compound & space group & theory & result \\
\hline
monoclinic CuPSe$_2$ & C2/c & r²SCAN+rVV10 & mass density 4.87 g/cm^3; energy relative to the most stable decomposition products -30 meV/atom; cohesive energy 3.45 eV/atom \\
monoclinic Be$_2$MgF$_6$ & C2 & r2SCAN & V/N 13 Å³/atom \\